DFT results

C substituting for Si at the metastable form of the coincidence interface of Si-terminated NiSi2(111) with N-terminated TiN(111), most stable site, one solute atom per 0.88 nm², matched at 7:12 surface cells, rotated by 10.9°, TiN strained by -2.8% and -2.8%; r2SCAN (remark: an idealized interface, with no sites tried inside the TiN; the clean interface may be only metastable); r_min(C–N) measured from the solute 1.25 Å; net atomic charge of the C solute (Bader) 0.47 e; V_Voronoi of the C solute 9.9 Å^3